First-principles data

[vdW-DF-C09] MgAg2SiTeSe3 (space group Cc) (remark: doubtful: it includes the strain energy of another functional's geometry): energy relative to the Cm ordering with 67% unlike pairs = 125.0 meV/atom
[SevenNet-0 (machine-learned potential)] rhombohedral NaLi5S6 (space group R32): G_Hill = 13.33 GPa, VRH-averaged elastic modulus E = 35.07 GPa, elastic stiffness constant C11 = 50.61 GPa, elastic stiffness constant C12 = 33.30 GPa, elastic stiffness constant C13 = -6.08 GPa, elastic stiffness constant C33 = 150.2 GPa